Computed values

Calculations on a (11-24)-oriented ScTaB<sub>4</sub> surface (P6/mmm, #191) with DFT-r2SCAN yield a surface energy σ of 2.97 J/m².
Calculations on a (113)-oriented (S<sub>4</sub>)(S<sub>6</sub>)(As<sub>4</sub>O<sub>6</sub>)<sub>2</sub> surface (Cm, #8) with r²SCAN+rVV10 yield a surface energy σ of 0.11 J/m².
Calculations on a (11-1)-oriented La<sub>3</sub>CuO<sub>6</sub> surface (P2/m, #10) with r²SCAN+U+rVV10 (remark: may be polar) yield a surface energy σ of 1.24 J/m².
With r²SCAN+rVV10, we obtain for the (130) surface of Sr2PtAs2 (Cmc21) a surface energy σ of 0.90 J/m².
Calculations on a (01-11)-oriented CaIn<sub>2</sub>SbAs surface (P-3m1, #164) with r²SCAN+rVV10 (remark: perhaps lowered by a distortion) yield a surface energy σ of 0.75 J/m².
Calculations on the (103) surface of AcHO (P4/nmm) with DFT-r2SCAN yield a surface energy σ of 0.65 J/m².
With r²SCAN+rVV10, we obtain for a (201)-oriented Cd<sub>2</sub>ZnBe<sub>7</sub>Te<sub>10</sub> surface (P-4m2, #115) (remark: may be polar) a surface energy σ of 0.52 J/m².
With r²SCAN+U, we obtain for a (112)-oriented PbNi<sub>2</sub>V<sub>2</sub>O<sub>8</sub> surface (I4<sub>1</sub>cd, #110) a surface energy σ of 0.87 J/m².
With DFT-r2SCAN, we obtain for the (001) surface of K (P63/mmc) (another cut) (remark: perhaps lowered by a distortion) a surface energy σ of 0.15 J/m². Experiment gives K (bcc, Im-3m) a mean surface energy of 0.149 J/m².
With DFT-r2SCAN, we obtain for a (10-12)-oriented Ti<sub>2</sub>SnO<sub>6</sub> surface (P-31m, #162) a surface energy σ of 1.02 J/m².
Calculations on a (20-21)-oriented wurtzite InN surface with DFT-r2SCAN yield a surface energy σ of 1.76 J/m².
With DFT-r2SCAN, we obtain for a (103)-oriented SrCaSn<sub>2</sub>O<sub>6</sub> surface (Pmmn, #59) a surface energy σ of 0.97 J/m².